Computed values

GW (G0W0 from PBE) run on cubic antiperovskite Na3OCl finished: calculated direct band gap = 4.159 eV
PET-OMAD-S (machine-learned potential) run on GaAl3N4 [P-4m2] finished: elastic tensor component C44 = 157.9 GPa, Poisson's ratio (Voigt–Reuss–Hill average) = 0.258, Vickers hardness (empirical model) = 16.71 GPa, polycrystalline P-wave velocity = 9.199 km/s, polycrystalline shear wave velocity = 5.257 km/s, Θ_D (elastic) = 788.9 K
r2SCAN run on MoPd3 [I4/mmm] finished: product of resistivity and electron mean free path, averaged over directions = 9.854 10⁻¹⁶ Ω m², in-plane ρ_0 × λ (⊥ c) = 7.754 10⁻¹⁶ Ω m², ρ_0λ along c = 21.50 10⁻¹⁶ Ω m², Poisson's ratio (Voigt–Reuss–Hill average) = 0.319, polycrystalline P-wave velocity = 5.542 km/s, polycrystalline shear wave velocity = 2.856 km/s
PBEsol run on GaBPSb [P3m1] finished: heat of formation = -0.01 eV/atom
r2SCAN run on NbMo2CN2 [P-6m2] finished: average volume per atom = 10.4 A^3/atom
PBEsol run on HfZrC [R3m] (remark: without LO-TO splitting) finished: top zone-centre optical mode = 590 cm⁻¹
SevenNet-0 (machine-learned potential) run on B2 RuAl, +2.4% biaxial strain in (001), no Poisson relaxation (remark: without LO-TO splitting) finished: top zone-centre optical mode = 152 cm⁻¹
GW (G0W0 from PBE) run on B3As2Bi [P3m1] finished: calculated direct band gap = 1.364 eV